{"formula": "SnSrAuAgCl6", "sg": "R3, no. 146", "xc": "PBEsol", "remark": "doubtful: the cell and its end members may not have kept one structure", "energy of mixing from Ag2SrSnCl6 and Au2SrSnCl6 in the R3 structure [meV/atom]": 1.441}